r2SCAN+rVV10 gives BiSb11 in Cm a bulk modulus of 38 GPa. DFT-r2SCAN gives CaCrNiAs₂ in I4̄m2, #119 a bulk modulus of 70 GPa. r2SCAN+rVV10 predicts that C₁₈H₁₄N₂O₄Zn in C2/c, #15 has a bulk modulus of 8 GPa. DFT-r2SCAN gives Ti₂Si in Pnma, #62 a bulk modulus of 142 GPa.